## Ag3HgSe2 [R32]
SCAN results
DOS within ~0.2 eV of EF: 0.163 states/eV per atom